At the HISS level, Zr_Si near the o-Hf0.5Zr0.5O2(100)/a-SiO2 interface (1.5 Å from interface 1 in a-SiO2, coordinated by 4 O) (remark: one site in one model; one charge is only metastable; the same calculation in HSE06 missed its lab check) shows an ε(-1/-2) − E_VBM (orthorhombic Hf0.5Zr0.5O2) of 6.68 eV.